DD-RSH-CAM gives CuIrSiS4 (space group Imma, no. 74) (on the lattice of CuIrGeS4) a calculated E_gap of 2.19 eV.

DFT-HSE06 predicts that AgPS (space group Pnma, no. 62) (at 1.5 GPa) has a calculated E_gap of 0.85 eV.

GW (G₀W₀@PBEsol) gives SrZrTeO6 (space group P312) a calculated E_gap of 4.94 eV.

DFT-r2SCAN gives α-cristobalite GeO2 (space group P41212) (-1% biaxial strain in the (100) plane) a calculated E_gap of 4.20 eV. Experimentally, unstrained GeO2 (rutile, P42/mnm) has a band gap of 4.6 eV.

DFT-HSE06 gives Al5P4Sb (space group I-4) (-4.5% biaxial strain in the (001) plane) a calculated E_gap of 1.62 eV.

DFT-r2SCAN gives La6IrO12 (space group R-3, no. 148) (+0.8% uniaxial strain along [0001]) a calculated E_gap of 1.11 eV.

DFT-HSE06 predicts that WMo2 (space group Fd-3m, no. 227) (on the lattice of WCr2) has a calculated E_gap of 0.00 eV.

HSEsol predicts that CaCo2Si2 (space group I4/mmm, no. 139) (on the lattice of CaAg2Si2) has a calculated E_gap of 0.00 eV.

DFT-PBEsol predicts that Y3Ni2CuAl3 (space group P-62m) has a calculated E_gap of 0.00 eV.

DFT-HSE06 predicts that RhGeO4 (space group Cmmm, no. 65) (+2% uniaxial strain along [010], other dimensions held) has a calculated E_gap of 0.00 eV.

HISS gives MgTi2CSn (space group P4/mmm, no. 123) a calculated E_gap of 0.00 eV.

HSE06+D3(BJ) gives As3PSe6 (space group Pm, no. 6) (on the lattice of As3PTe6) a calculated E_gap of 0.51 eV.

SCAN+rVV10 gives ZrRuSe (space group F-43m, no. 216) a calculated E_gap of 0.00 eV.

DFT-HSE06 gives Na3GaI4 (space group I4/mmm, no. 139) a calculated E_gap of 2.69 eV.

DFT-HSE06 gives K2GeH6 (space group P-3m1, no. 164) (on the lattice of K2SiH6) a calculated E_gap of 1.66 eV.

HSE06+D3(BJ) predicts that Bi8Te3S9 (space group Pm) has a calculated E_gap of 1.12 eV.

DFT-HSE06 predicts that AlB2-type MnB2 (space group P6/mmm) (+1.5% uniaxial strain along [1-100], other dimensions held) has a calculated E_gap of 0.00 eV. Measurements on unstrained MnB2 (P6/mmm) find a band gap of 0 eV (a metal, no gap).

HISS predicts that BaPdGa (space group P-6m2) has a calculated E_gap of 0.00 eV.

rVV10 gives ReMo3Se8 (space group P-6m2) a calculated E_gap of 0.00 eV.

DFT-HSE06 predicts that HgZn2Te3 (space group C2, no. 5) has a calculated E_gap of 1.17 eV.

DFT-HSE06 gives La2Ir2Ni (space group Immm, no. 71) (+1.5% biaxial strain in the (001) plane) a calculated E_gap of 0.00 eV.

DFT-HSE06 gives Mg3Zn4O7 (space group R3m, no. 160) (+3% biaxial strain in the (0001) plane) a calculated E_gap of 2.92 eV.

HSE03 gives Au2HgSnTe4 (space group I-42m) a calculated E_gap of 0.00 eV.

DFT-r2SCAN predicts that Sr2BiI (space group R-3m, no. 166) (on the lattice of Ca2BiI) has a calculated E_gap of 0.84 eV.

DFT-HSE06 predicts that MgZnO2 (space group P-3m1) (-0.5% uniaxial strain along [0001]) has a calculated E_gap of 3.75 eV. As measured, Mg0.5Zn0.5O (alloy) has a band gap of 4.5 eV (film, metastable solid solution).

DD-r2SCANH predicts that 3R-WS2 (space group R3m, no. 160) has a calculated E_gap of 1.61 eV. In experiments on it, the optical gap is 2.07 eV (3R).

DFT-r2SCAN predicts that Au4Ge4BiSb3 (space group P3m1, no. 156) has a calculated E_gap of 0.00 eV.

SCAN predicts that stannite Cu2ZnGeS4 (+0.8% uniaxial strain along [001]) has a calculated E_gap of 0.72 eV. In experiments on unstrained Cu2ZnGeS4 (stannite, I-42m), the band gap is 2.25 eV (300 K, direct).

DFT-HSE06 gives HfZrAsP (space group P6_3mc, no. 186) a calculated E_gap of 0.00 eV.

DFT-PBEsol gives Sc3MgGa2 (space group P4/mmm, no. 123) a calculated E_gap of 0.00 eV.

GLLB-SC predicts that ordered Mg0.5Zn0.5Se (space group I-42d, no. 122) has a calculated E_gap of 3.60 eV.

DD-RSH-CAM predicts that CsRbLa2O4 (space group P-6m2, no. 187) has a calculated E_gap of 5.66 eV.